DFT results

InAlP2 (P-4m2) at a substitutional Si doping level of 1.4×10²¹/cm³ (12.5% of Al positions), ordered alloy, periodic dopants in charge state q = 0, undoped lattice parameters from r2SCAN, w/o SOC by DFT (r2SCAN) (remark: not checked against measurements) → energy of the conduction-band valley at fractional position 0.21 along the Γ→Z line relative to the conduction-band minimum, undoped host 0.133 eV, doping-induced change in the separation from the CB minimum of the conduction valley at 0.21 along Γ→Z -0.051 eV, energy of the conduction valley at R relative to the band edge in the undoped host 0.264 eV, change on doping in the energy of the conduction valley at R relative to the band edge -0.015 eV